Computed values

BeS2Zn in I-42d, #122, (102) surface plane | r2SCAN+rVV10 | surface energy: 0.76 J/m²
BeGeN2 in Pna21, (100) surface | DFT-r2SCAN | surface energy: 2.19 J/m²
AgInSe4Sn in I-4, #82, (001) surface plane | r2SCAN+rVV10 | surface energy: 0.32 J/m²
Cs2Li2O4Ti in P-1, #2, (010) surface plane | DFT-r2SCAN | surface energy: 0.32 J/m²
SiTc2Ti in Fm-3m, #225, (110) surface plane | DFT-r2SCAN | surface energy: 2.34 J/m²
N5Nd4Ta in C2/m, #12, (101) surface plane | DFT-r2SCAN | surface energy: 1.00 J/m²
BaGe2Pt3 in P6/mmm, #191, (20-21) surface plane | DFT-r2SCAN (remark: perhaps lowered by a distortion) | surface energy: 0.47 J/m²
In2Al3BiSb4 in R3m, (11-23) surface | r2SCAN+rVV10 (remark: may be polar) | surface energy: 0.72 J/m²